First-principles data

Crystal & Symmetry & System & Theory & Remark & Result & observed \\
\hline
Fe3Mn & No. 187 & - & PBEsol & - & calculated density 9.318 g/cm³; average nearest-neighbour interatomic distance 2.384 Å; lattice constant a 2.436 Å; unit-cell parameter c 7.715 Å; closest interatomic contact involving iron 2.381 Å & - \\
PrRbSe2 & No. 166 & - & PBEsol+SOC & - & density of electronic states g(E) within roughly 0.2 eV on either side of the Fermi level 2.123 states/eV per atom; max. atomic spin moment ms 1.892 μB; largest single-atom μ_orb (magnitude) 1.867 μB & - \\
In2Ni2Cu & No. 164 & - & vdW-DF2 & - & density of electronic states g(E) within roughly 0.2 eV on either side of the Fermi level 0.556 states/eV per atom & - \\
GeO2 & P21/c & - & optB86b-vdW & - & computed Eg (direct) 3.493 eV & GeO2 (rutile, P42/mnm): band gap = 4.68 eV \\
inverse perovskite InTi3N & - & biaxial ε∥ = +2%, (001) plane & r²SCAN & - & V/N 14.8 Å^3/atom & - \\
ScRu2P2 & I4/mmm & - & LDA & doubtful: it includes the strain energy of another functional's geometry & heat of formation -1.02 eV/atom & - \\
InLiSi & No. 216 & - & LDA & doubtful: the gap is so narrow that the bands may be crossed or inverted & computed band gap Eg 0.11 eV & - \\
AlSnIr2Fe2Ti2 & No. 115 & uniaxial [110] strain of -2% & SCAN+rVV10 & - & magnetic moment 0.13 μB/atom & - \\
PdRh4La2As3 & No. 115 & - & r²SCAN & - & V/N 18.6 Å^3/atom & - \\
Ba4Ta2O9 & P63/m & -2.4% uniaxial strain along [1-100] & r²SCAN & - & static k value 16.5 & - \\
CuPd9Fe2 & No. 123 & - & mTASK & - & density of electronic states g(E) within roughly 0.4 eV on either side of the Fermi level 0.652 states/eV per atom; spin polarization ratio near the Fermi energy -36.83 %; max. atomic spin moment ms 3.717 μB & - \\
Sr3Fe3Si2SbO14 & P321 & spins up-up-down & r2SCANh & - & computed band gap Eg 3.48 eV & - \\
Pt3O8 & No. 148 & biaxial ε∥ = +2%, (0001) plane & PET-OMAD-S (machine-learned potential) & - & V/N 10.8 Å^3/atom & - \\
WNbAgO6 & No. 113 & - & PBEsol & doubtful & hole effective mass (harmonic mean over directions) 3.195 m_0 & - \\
Ir3Si2 & No. 164 & biaxial ε∥ = +2%, (0001) plane & r²SCAN & - & lattice constant a 4.065 Å; unit-cell parameter c 5.027 Å; calculated density 14.61 g/cm³; average nearest-neighbour interatomic distance 2.432 Å; minimum first-shell coordination distance d_min of Si 2.403 Å; longest center-to-vertex distance in the Si coordination polyhedron 2.624 Å & unstrained Ir3Si2 (hexagonal, P63/mmc): density = 15.22 g/cm³ \\
FeP4 & No. 20 & - & PBEsol+DMFT & - & largest persistent d-electron local moment in the paramagnet 0.042 μB; largest equal-time local magnetic moment of any d shell 1.496 μB & - \\
Hg5STe4 & No. 44 & - & PET-OMat-S+D3(BJ) (machine-learned potential) & - & B0 40 GPa & - \\
HgCd4Se5 & I-4 & - & WC & doubtful: it includes the strain energy of another functional's geometry & heat of formation -0.49 eV/atom & - \\
Ga6InAs7 & No. 160 & biaxial ε∥ = -0.8%, (0001) plane & HSE06 & - & computed Eg (direct) 0.992 eV & - \\
WV2SiGe5 & No. 1 & uniaxial [010] strain of -2.4% & HSE06 & - & V/N 14.0 Å^3/atom & - \\
HgMnI2 & No. 12 & - & PBEsol & - & mean distance between the iodine site and the 3 closest atoms 2.847 Å & - \\
SiO2 & No. 136 & keeping the GeO2 lattice & GLLB-SC & - & computed band gap Eg 5.38 eV & unstrained SiO2 (α-quartz, P3121): band gap = 8.9 eV \\
CrRu3Ta2N6 & No. 12 & - & PET-OMat-S (machine-learned potential) & - & V/N 10.0 Å^3/atom & - \\
Na2SrSiTe4 & No. 23 & - & r²SCAN & - & V/N 34.1 Å^3/atom & - \\